{"formula": "orthorhombic SnAg₂Sc", "sg": "Pnma", "xc": "DFT (r2SCAN)", "net magnetic moment [μB/atom]": 0.00}
{"formula": "monoclinic MoF₄", "sg": "C2/c", "xc": "r2SCAN+U+rVV10", "net magnetic moment [μB/atom]": 0.00}
{"formula": "orthorhombic Y₅Si₂", "sg": "Pmc2₁", "xc": "DFT (r2SCAN)", "formation energy [eV/atom]": -0.56}
{"formula": "HI2O5F", "sg": "P1", "xc": "diffusion Monte Carlo on cohesion (with LDA's fixed nodes)", "cohesive energy by diffusion Monte Carlo [eV per atom]": 2.58}
{"formula": "monoclinic AlMnSc₂B₂", "sg": "Cm", "xc": "DFT (r2SCAN)", "density [g/cm³]": 3.67, "energy above competing phases [meV/atom]": 199, "cohesive energy [eV/atom]": 5.00, "states at Fermi level [per eV per atom]": 0.50}
{"formula": "orthorhombic MgGeAs₂", "sg": "P2₁2₁2₁", "xc": "r2SCAN+rVV10", "formation energy [eV/atom]": -0.27}
{"formula": "monoclinic NbCu₂O₃", "sg": "Pc", "xc": "DFT (r2SCAN)", "remark": "the magnetic order is undecided", "net magnetic moment [μB/atom]": 0.05}
{"formula": "monoclinic RuCrLaSrO₆", "sg": "P2₁", "xc": "DFT (r2SCAN)", "largest atomic moment [μB]": 2.23, "magnetisation [T]": 0.00, "lead of parallel spins over the best other order [meV per magnetic atom]": -94}
{"formula": "trigonal Ga₃RhP₂", "sg": "P3m1", "xc": "r2SCAN+rVV10", "volume [Å³/atom]": 18.7}
{"formula": "trigonal RhGaFeCuO₅", "sg": "P3m1", "xc": "HSE06+D3", "calculated least direct gap [eV]": 1.69, "density [g/cm³]": 6.33, "energy above competing phases [meV/atom]": 76}
{"formula": "rhombohedral Y₉Sb₇O₂₄", "sg": "R3m", "xc": "hybrid DFT (HSE06)", "calculated least direct gap [eV]": 3.88, "calculated band gap with spin-orbit coupling [eV]": 3.87}
{"formula": "tetragonal Co₃FeY₂Lu₂C₄", "sg": "P4̄m2", "xc": "DFT (r2SCAN)", "formation energy [eV/atom]": -0.36}
{"formula": "monoclinic NbLaF₇", "sg": "P2₁/c", "xc": "HSE06+D3", "calculated band gap [eV]": 3.88}
{"formula": "tetragonal GaScMgO₄", "sg": "P4₁22", "xc": "r2SCAN+U", "formation energy [eV/atom]": -3.03}
{"formula": "monoclinic Sc₂NiO₄", "sg": "P2₁/c", "xc": "r2SCAN+U", "formation energy [eV/atom]": -3.11}
{"formula": "tetragonal CuFe₂Ge", "sg": "P4/mmm", "xc": "DFT (r2SCAN)", "remark": "the magnetic order is undecided", "size of the spin polarisation at Fermi level [%]": 3}
{"formula": "trigonal Rh₄O₃", "sg": "P321", "xc": "DFT (r2SCAN)", "volume [Å³/atom]": 11.6}
{"formula": "rhombohedral Fe₂MnNi₆Si₃O₁₆", "sg": "R3m", "case": "start: HSE06", "xc": "spin-polarised G0W0 from HSE06 (with PBEsol+U's spin-orbit coupling added)", "band gap by G0W0 from HSE06 with spin-orbit coupling [eV]": 3.32, "splitting of the conduction edge between the spins by G0W0 from HSE06 with spin-orbit coupling [eV]": 0.81, "margin from the conduction edge up to the lowest empty d level by G0W0 from HSE06 with spin-orbit coupling [eV]": 0.00}
{"formula": "orthorhombic Fe₂Tb₃Si₃", "sg": "Cmcm", "xc": "DFT (r2SCAN)", "spin polarisation of a current along its best direction [%]": 0.00, "largest altermagnetic splitting [eV]": 0.00, "mean altermagnetic splitting [eV]": 0.000, "lead of the best altermagnetic order over the best other [meV per magnetic atom]": -60.7}
{"formula": "BeZrSiO5", "sg": "P21/c", "xc": "DD-r2SCANH with spin-orbit coupling", "excess of the least direct gap over the band gap by DD-r2SCANH [eV]": 0.06}
{"formula": "triclinic Zn₄IrC₃", "sg": "P1̄", "xc": "DFT (r2SCAN)", "density [g/cm³]": 7.99, "energy above competing phases [meV/atom]": 61, "cohesive energy [eV/atom]": 4.58, "states at Fermi level [per eV per atom]": 0.20}
{"formula": "triclinic RuScAg₂O₅", "sg": "P1", "xc": "DFT (r2SCAN)", "largest atomic moment [μB]": 1.29, "magnetisation [T]": 0.00, "size of the spin polarisation at Fermi level [%]": 44, "lead of parallel spins over the best other order [meV per magnetic atom]": -161}
{"formula": "triclinic GaAuSiO₅", "sg": "P1", "xc": "DFT (r2SCAN)", "largest atomic moment [μB]": 0.08, "magnetisation [T]": 0.00, "size of the spin polarisation at Fermi level [%]": 39, "lead of parallel spins over the best other order [meV per magnetic atom]": 4}
{"formula": "trigonal FeIn₂O₅H", "sg": "P3m1", "xc": "r2SCAN+rVV10", "shear modulus [GPa]": 45, "Young's modulus [GPa]": 124}